Formula  Case  Method  Remark  Result
gas-phase reaction MoCl5(OH) → MoCl5 + OH  -  CCSD(T)//PBE0-D3(BJ)  not checked against measurements  bond dissociation enthalpy at 298 K 190.4 kJ/mol
the gas-phase reaction Pb(NEtMe)4 → Pb(NEtMe)3 + NEtMe  -  PBE0-D3(BJ)  not checked against measurements  bond dissociation enthalpy at 298 K 82.9 kJ/mol; reaction entropy at 298 K and 1 bar 215 J/(mol K)
gas-phase reaction Sr(OMe)2 → Sr(OMe) + OMe  -  ωB97M(2)//PBE0-D3(BJ)  not checked against measurements  bond dissociation enthalpy at 298 K 369.1 kJ/mol
the gas-phase reaction La(vinyl)3 → La(vinyl)2 + vinyl  -  ωB97M-V//PBE0-D3(BJ)  not checked against measurements  bond dissociation enthalpy at 298 K 339.6 kJ/mol; Gibbs energy of reaction at 298 K and 1 bar 291 kJ/mol; Gibbs energy of reaction at 500 K and 1 bar 256 kJ/mol; Gibbs energy of reaction at 700 K and 1 bar 222 kJ/mol
gas-phase reaction GaMe2(NEt2) → GaMe2 + NEt2  -  PBE0-D3(BJ)  not checked against measurements  bond dissociation enthalpy at 298 K 314.5 kJ/mol; reaction entropy at 298 K and 1 bar 189 J/(mol K)
the gas-phase reaction In(guan)3 → In(guan)2 + guan  guan: N,N'-diisopropyl-2-dimethylamidoguanidinato  ωB97M-V//PBE0-D3(BJ)  not checked against measurements  bond dissociation enthalpy at 298 K 345.7 kJ/mol; Gibbs energy of reaction at 298 K and 1 bar 269 kJ/mol; Gibbs energy of reaction at 500 K and 1 bar 215 kJ/mol; Gibbs energy of reaction at 700 K and 1 bar 163 kJ/mol
gas-phase reaction MgClBr → MgCl + Br  -  r2SCAN-D4//PBE0-D3(BJ)  not checked against measurements  bond dissociation enthalpy at 298 K 396.4 kJ/mol
gas-phase reaction Si(nBu)Cl3 → SiCl3 + nBu  -  ωB97M-V//PBE0-D3(BJ)  -  bond dissociation enthalpy at 298 K 388.2 kJ/mol; Gibbs energy of reaction at 298 K and 1 bar 329 kJ/mol; Gibbs energy of reaction at 500 K and 1 bar 287 kJ/mol; Gibbs energy of reaction at 700 K and 1 bar 244 kJ/mol
gas-phase reaction Pd(nacnac)2 → Pd(nacnac) + nacnac  nacnac: N,N'-dimethyl-2,4-pentanediiminato  PBE0-D3(BJ)  not checked against measurements  bond dissociation enthalpy at 298 K 297.0 kJ/mol; reaction entropy at 298 K and 1 bar 269 J/(mol K)
gas-phase reaction VI2 → VI + I  -  ωB97M-V//PBE0-D3(BJ)  unsure, as CCSD(T) disagrees  bond dissociation enthalpy at 298 K 301.7 kJ/mol; Gibbs energy of reaction at 298 K and 1 bar 264 kJ/mol; Gibbs energy of reaction at 500 K and 1 bar 236 kJ/mol; Gibbs energy of reaction at 700 K and 1 bar 208 kJ/mol
gas-phase reaction Y(allyl)3 → Y(allyl)2 + allyl  -  PBE0-D3(BJ)  not checked against measurements  bond dissociation enthalpy at 298 K 294.6 kJ/mol; reaction entropy at 298 K and 1 bar 192 J/(mol K)
the gas-phase reaction Ir(MeCp)(C2H4)2 → Ir(C2H4)2 + MeCp  -  CCSD(T)//PBE0-D3(BJ)  not checked against measurements  bond dissociation enthalpy at 298 K 369.3 kJ/mol
the gas-phase reaction SnCl3(hfac) → SnCl3 + hfac  hfac: hexafluoroacetylacetonato  ωB97M-V//PBE0-D3(BJ)  not checked against measurements  bond dissociation enthalpy at 298 K 294.5 kJ/mol; Gibbs energy of reaction at 298 K and 1 bar 232 kJ/mol; Gibbs energy of reaction at 500 K and 1 bar 187 kJ/mol; Gibbs energy of reaction at 700 K and 1 bar 143 kJ/mol
gas-phase reaction BH2Br → BHBr + H  -  ωB97M-V//PBE0-D3(BJ)  not checked against measurements  bond dissociation enthalpy at 298 K 441.1 kJ/mol; Gibbs energy of reaction at 298 K and 1 bar 405 kJ/mol; Gibbs energy of reaction at 500 K and 1 bar 380 kJ/mol; Gibbs energy of reaction at 700 K and 1 bar 354 kJ/mol
gas-phase reaction TiCl3(NHMe) → TiCl3 + NHMe  -  ωB97M(2)//PBE0-D3(BJ)  not checked against measurements  bond dissociation enthalpy at 298 K 325.2 kJ/mol
gas-phase reaction Al(allyl)Cl2 → AlCl2 + allyl  -  PBE0-D3(BJ)  not checked against measurements  bond dissociation enthalpy at 298 K 264.8 kJ/mol; reaction entropy at 298 K and 1 bar 166 J/(mol K)
gas-phase reaction TiCl3Br → TiCl3 + Br  -  CCSD(T)//PBE0-D3(BJ)  -  bond dissociation enthalpy at 298 K 312.7 kJ/mol
gas-phase reaction W(nPr)Cl5 → WCl5 + nPr  -  r2SCAN-D4//PBE0-D3(BJ)  spin-orbit coupling is treated only roughly  bond dissociation enthalpy at 298 K 89.9 kJ/mol
the gas-phase reaction Zn(NCO)2 → Zn(NCO) + NCO  -  PBE0-D3(BJ)  not checked against measurements  bond dissociation enthalpy at 298 K 419.0 kJ/mol; reaction entropy at 298 K and 1 bar 162 J/(mol K)
gas-phase reaction Hf(NMe2)4(NMe3) → Hf(NMe2)4 + NMe3  -  r2SCAN-D4//PBE0-D3(BJ)  not checked against measurements  bond dissociation enthalpy at 298 K 34.9 kJ/mol
gas-phase reaction SnCl3(acac) → SnCl3 + acac  acac: acetylacetonato  ωB97M(2)//PBE0-D3(BJ)  not checked against measurements  bond dissociation enthalpy at 298 K 313.0 kJ/mol
gas-phase reaction W(O)Et4 → W(O)Et3 + Et  -  CCSD(T)//PBE0-D3(BJ)  -  bond dissociation enthalpy at 298 K 188.6 kJ/mol
gas-phase reaction CrI3 → CrI2 + I  -  ωB97M(2)//PBE0-D3(BJ)  -  bond dissociation enthalpy at 298 K 165.0 kJ/mol
gas-phase reaction LaCl2(NiPr2) → LaCl2 + NiPr2  -  CCSD(T)//PBE0-D3(BJ)  not checked against measurements  bond dissociation enthalpy at 298 K 374.7 kJ/mol
gas-phase reaction AsCl2(SH) → AsCl2 + SH  -  PBE0-D3(BJ)  not checked against measurements  bond dissociation enthalpy at 298 K 245.1 kJ/mol; reaction entropy at 298 K and 1 bar 142 J/(mol K)
gas-phase reaction ZrCl3Br → ZrCl3 + Br  -  ωB97M(2)//PBE0-D3(BJ)  not checked against measurements  bond dissociation enthalpy at 298 K 407.8 kJ/mol
gas-phase reaction HfMe3 → HfMe2 + Me  -  CCSD(T)//PBE0-D3(BJ)  not checked against measurements  bond dissociation enthalpy at 298 K 288.4 kJ/mol
the gas-phase reaction RuCp(dmpd) → Ru(dmpd) + Cp  dmpd: 2,4-dimethylpentadienyl  CCSD(T)//PBE0-D3(BJ)  not checked against measurements  bond dissociation enthalpy at 298 K 554.1 kJ/mol
gas-phase reaction MnCp(C2H4)(CO)2 → MnCp(CO)2 + C2H4  -  ωB97M(2)//PBE0-D3(BJ)  this method missed its lab check; far from the other functionals; a ground state's spin is unsure  bond dissociation enthalpy at 298 K 235.0 kJ/mol
gas-phase reaction TaF4Br → TaF3Br + F  -  ωB97M-V//PBE0-D3(BJ)  -  bond dissociation enthalpy at 298 K 560.3 kJ/mol; Gibbs energy of reaction at 298 K and 1 bar 515 kJ/mol; Gibbs energy of reaction at 500 K and 1 bar 483 kJ/mol; Gibbs energy of reaction at 700 K and 1 bar 452 kJ/mol
gas-phase reaction Pd(PMe3)3 → Pd(PMe3)2 + PMe3  -  r2SCAN-D4//PBE0-D3(BJ)  not checked against measurements  bond dissociation enthalpy at 298 K 89.5 kJ/mol
gas-phase reaction BH3(NHMe2) → BH3 + HNMe2  -  CCSD(T)//PBE0-D3(BJ)  -  bond dissociation enthalpy at 298 K 151.8 kJ/mol